According to HSE06, the Co5Ge3(10-11) surface (space group P63/mcm, hexagonal) (t_film = 7.4 Å) (remark: doubtful: it includes the strain energy of another functional's geometry) has a surface energy of 1.06 J m⁻².

At the HSE06 level, Pt replacing Pd (Pt_{Pd}) (site 1 of 4) in LaHf2Pd9 (space group P4/mmm, tetragonal) (substituted fraction x = 1/18) (remark: doubtful: it includes the strain energy of another functional's geometry) shows a substitutional energy of -0.09 eV.

At the PBEsol level, the InSn2Sb(110) surface (space group I-42d, tetragonal) (t_film = 7.0 Å) shows a density of states within about 0.2 eV of the Fermi energy of 0.236 states/eV per atom.

At the rMS-RPBEl level, a neutral Pd-site vacancy (V_{Pd}) (13-fold site) in Y2Pd6B (space group P4/mmm, tetragonal) (calculated in a cell of 36 atoms) shows a density of states within about 0.4 eV of the Fermi energy of 0.350 states/eV per atom.

At the r2SCAN+D3(BJ) level, Ge substituting for Te in skippenite (Bi2Se2Te) (space group R-3m) (1 in 7) shows a cell length a of 4.219 Å, a length of lattice vector c of 29.49 Å, a mean dopant–neighbour distance over the 6 closest atoms of 3.061 Å and a change in average atomic volume of -2.296 %.

At the PBEsol level, Mg2MoWSe8 (space group P2, monoclinic) shows a ΔEf of -0.43 eV per atom.

According to r2SCAN, Co3NiCu4 (space group Fmm2, orthorhombic) has a density of states within about 0.4 eV of the Fermi energy of 0.774 states/eV per atom, a spin polarization near EF of -61.57 %, a highest spin moment of any atom of 1.991 μB and an enthalpy of mixing ΔH_mix from the Pmma end members NiCu and CoCu of 15.65 meV atom⁻¹.

At the r2SCAN+rVV10 level, a neutral Te-on-Ti antisite in TiFeTe (space group F-43m) (48-atom cell, from the pure elements) shows an E_f of 3.68 eV.

At the PBEsol level, a (101) slab of Zr6C2N (t_film ≈ 10 Å, surface ∥ parent {301}_tet) shows a work function of 3.25 eV.

According to PBEsol, a neutral Ti-site vacancy (V_{Ti}) (10-fold site) in Ti3Co5 (space group Pbam, orthorhombic) (calculated in a cell of 32 atoms) has a density of states within about 0.4 eV of the Fermi energy of 0.963 states/eV per atom, a spin polarization near EF of -14.57 % and a highest spin moment of any atom of 1.470 μB.

According to PBEsol, the Zr3O2(10-11) surface (space group R-3c, rhombohedral) (t_film = 11.5 Å) has a work function of 2.95 eV.

According to r2SCAN, Ni substituting for Pt (6-fold site) in La3Pt4Ga4 (space group C2/m) (1 in 12) has a density of states within about 0.4 eV of the Fermi energy of 0.469 states/eV per atom.

At the PET-OMAD-S (machine-learned potential) level, In replacing Sb (In_{Sb}) (site 1 of 2) in Ca8BiSb5 (space group I-4, tetragonal) (substituted fraction x = 1/10) shows a substitutional energy of 1.35 eV.

According to rMS-RPBEl, a neutral Sc-site vacancy (V_{Sc}) in Sc2IrNi3 (space group R-3m, rhombohedral) (calculated in a cell of 24 atoms) has a density of states within about 0.4 eV of the Fermi energy of 0.869 states/eV per atom.

According to PBEsol, Ti2Mo2AlC3 (space group P3m1, trigonal) has a density of states within about 0.4 eV of the Fermi energy of 0.400 states/eV per atom.

At the r2SCAN level, the (100) surface of LaRhPdIn2 (space group P4/nmm) (4.5 Å film) shows a surface energy of 0.87 J m⁻².